Formula; Symmetry; Method; Volume [Å³/atom]
Rb₅Cl₄I; C2/m; r2SCAN meta-GGA; 38.8